Calculated properties

compound; space group; system; functional; remark; formation energy [eV/atom]
triclinic CuAgZnBr4; P1; P1 site ordering, fraction of unlike pairs = 67%; PET-OMAD-S (machine-learned potential); -; -0.6
cubic NaMoTl2F6; Fm-3m; -; DFT (LDA); doubtful: it includes the strain energy of another functional's geometry; -2.3